Computed values

| compound | symmetry | method | formation enthalpy [eV atom⁻¹] |
|---|---|---|---|
| Zr5Si3P | P6_3/mcm | r2SCAN | -1.03 |